First-principles data

RbK4CuSb2 (R-3m) | r2SCAN | hole eff. mass (directional harmonic avg.) 0.939 m_0
Bi3SbO6 (Pc) | r2SCAN | hole eff. mass (directional harmonic avg.) 1.573 m_0
Al4SnSiSe2 (I-4) | WC | hole eff. mass (directional harmonic avg.) 0.486 m_0 | Voigt–Reuss–Hill shear modulus 26.70 GPa | E_VRH 69.12 GPa | highest Gamma-point phonon wavenumber of the calculated cell 433.4 1/cm | Poisson's ratio (Hill) 0.295 | polycrystalline longitudinal elastic wave velocity v_l 5.217 km s⁻¹
K2NaYCl6 (R-3) | WC (remark: doubtful) | hole eff. mass (directional harmonic avg.) 1.269 m_0
Cs3TaS2Se2 (Fmm2) | PBEsol (remark: doubtful) | hole eff. mass (directional harmonic avg.) 2.201 m_0
ordered MoSe0.5Te1.5 (Cm), isolated sheet, 2 layers | rVV10 (remark: doubtful) | hole eff. mass (directional harmonic avg.) 2.544 m_0
Ba4SrCa3Te8 (R-3m) | PBEsol | hole eff. mass (directional harmonic avg.) 0.331 m_0 | E_mix (ref. BaSrTe2 and BaCaTe2, both R-3m) 3.770 meV atom⁻¹
MgSnZn2O4 (Cm) | LDA (remark: doubtful) | hole eff. mass (directional harmonic avg.) 2.204 m_0
K2ScInO4 (P2/m) | r2SCAN (remark: doubtful) | hole eff. mass (directional harmonic avg.) 1.311 m_0
BiAs2SbSe2Te4 (Pm) | rev-vdW-DF2 (remark: doubtful: the gap is so narrow that the bands may be inverted) | hole eff. mass (directional harmonic avg.) 0.227 m_0
NaAgTeI6 (R3) | rVV10 | hole eff. mass (directional harmonic avg.) 0.990 m_0 | Voigt–Reuss–Hill shear modulus 7.56 GPa | E_VRH 19.90 GPa | highest Gamma-point phonon wavenumber of the calculated cell 155.6 1/cm | E_mix (ref. Ag2TeI6 and Na2TeI6, both R-3) 2.422 meV atom⁻¹ | Poisson's ratio (Hill) 0.316
Cu4Zn2SiGeS8 (Amm2) | HLE16 | hole eff. mass (directional harmonic avg.) 0.735 m_0
K2ScSbTe4 (P2/m) | PBEsol (remark: doubtful) | hole eff. mass (directional harmonic avg.) 0.531 m_0
Cs2AgCuO4 (Amm2) | r2SCAN+rVV10 (remark: doubtful) | hole eff. mass (directional harmonic avg.) 2.258 m_0
Li2ThBr6 (P-31m) | LDA (VWN) (remark: doubtful) | hole eff. mass (directional harmonic avg.) 1.248 m_0
Ga6NP4As (R3) | r2SCAN | hole eff. mass (directional harmonic avg.) 0.381 m_0
Sb2ScAlO6 (R3m) | OFR2 | hole eff. mass (directional harmonic avg.) 1.561 m_0
Na2ScSbSe2S2 (P2/m) | PBEsol | hole eff. mass (directional harmonic avg.) 0.336 m_0 | Voigt–Reuss–Hill shear modulus 28.71 GPa | E_VRH 71.30 GPa | highest Gamma-point phonon wavenumber of the calculated cell 268.9 1/cm | E_mix (ref. Na2ScSbSe4 and Na2ScSbS4, both P2/m) 14.60 meV atom⁻¹ | Poisson's ratio (Hill) 0.242
Hf3S2Se2Te2 (C2), sheet, 1 layer | mBEEF | hole eff. mass (directional harmonic avg.) 0.216 m_0
Al5Ga3P4As4 (Cm) | HSEsol | hole eff. mass (directional harmonic avg.) 0.245 m_0
Sn4PtS10 (C2/m) | r2SCAN+D3(BJ) | hole eff. mass (directional harmonic avg.) 1.444 m_0
In3GaAl3N7 (Cm) | optPBE-vdW (remark: doubtful) | hole eff. mass (directional harmonic avg.) 0.870 m_0
Mg3SeS2 (Pm) | r2SCAN+rVV10 | hole eff. mass (directional harmonic avg.) 0.787 m_0
SnPtO4 (C2/m), isolated sheet, 2 layers | HSE06+D3 (remark: doubtful) | hole eff. mass (directional harmonic avg.) 2.571 m_0
NaBaHgBi (F-43m) | r2SCAN | hole eff. mass (directional harmonic avg.) 1.399 m_0
CrSeI (P21/m), sheet, 2 layers | r2SCAN+rVV10 | hole eff. mass (directional harmonic avg.) 1.698 m_0 | maximum site-projected spin moment 3.093 μB
SnPtSe4 (C2/m) | r2SCAN+rVV10 (remark: doubtful) | hole eff. mass (directional harmonic avg.) 0.439 m_0
BeHg2Te3 (Cmc21) | r2SCAN | hole eff. mass (directional harmonic avg.) 0.173 m_0
Mg4ZnCd3Te8 (C2) | HSE06 | hole eff. mass (directional harmonic avg.) 0.337 m_0 | E_mix (ref. MgZnTe2 and MgCdTe2, both I-42d) 3.029 meV atom⁻¹
CsClF6 (R-3m) | r2SCAN (remark: doubtful) | hole eff. mass (directional harmonic avg.) 6.359 m_0
BeCd3S2Te2 (R3m) | OFR2 | hole eff. mass (directional harmonic avg.) 0.265 m_0
PbMgAsO4F (C2/c) | PBEsol | hole eff. mass (directional harmonic avg.) 1.779 m_0